Calculated properties

[r2SCAN] InGeP [P3m1]: formation enthalpy = -0.22 eV atom⁻¹
[r2SCAN] CuBC₄N₄ [P4̄3m]: εs = 3.3
[anisotropic Eliashberg theory in PBEsol] Zr3Bi [Pm-3n]: superconducting transition temperature from anisotropic Eliashberg theory = 12.1 K; vs experiment: superconducting temperature 3.4 K (A15, high-pressure synthesis, composition approximate)
[r2SCAN] NiGdO₃ [R3̄c]: volume = 10.6 Å³ per atom